[PBEsol] MgZn2-type ScRu2 (remark: not checked against measurements): total EPC strength λ = 0.855, transport electron-phonon coupling constant λtr along a = 0.825, transport electron-phonon coupling strength λtr for current along c = 0.844, ω_log = 15.6 meV
[r2SCAN with spin–orbit coupling] L12 ScRh3 (remark: not checked against measurements): total EPC strength λ = 0.454, electron–phonon transport coupling parameter = 0.484, ω_log = 17.5 meV
[PBEsol] D0a Cu3Al, in the setting with a < b (remark: not checked against measurements): total EPC strength λ = 0.268, transport electron-phonon coupling constant λtr along a = 0.251, b-axis transport EPC constant = 0.268, transport electron-phonon coupling strength λtr for current along c = 0.282, ω_log = 18.0 meV
[RPBE] rock-salt HfN (Fm-3m) (remark: not checked against measurements; the phonons aren't converged): total EPC strength λ = 0.819, electron–phonon transport coupling parameter = 1.10, ω_log = 22.8 meV
[PBEsol] Ta2AlC MAX phase (P63/mmc) (remark: not checked against measurements): total EPC strength λ = 0.307, transport electron-phonon coupling constant λtr along a = 0.315, transport electron-phonon coupling strength λtr for current along c = 0.301, ω_log = 21.8 meV
[r2SCAN with spin–orbit coupling] CrB-type ZrAl (remark: not checked against measurements): total EPC strength λ = 0.445, transport electron-phonon coupling constant λtr along a = 0.624, b-axis transport EPC constant = 0.462, transport electron-phonon coupling strength λtr for current along c = 0.451, ω_log = 16.4 meV
[RPBE] B2 nickel monoaluminide (Pm-3m) (remark: not checked against measurements): total EPC strength λ = 0.276, electron–phonon transport coupling parameter = 0.317, ω_log = 18.6 meV
[RPBE] L10 TiGa (remark: not checked against measurements): total EPC strength λ = 0.351, transport electron-phonon coupling constant λtr along a = 0.342, transport electron-phonon coupling strength λtr for current along c = 0.562, ω_log = 18.9 meV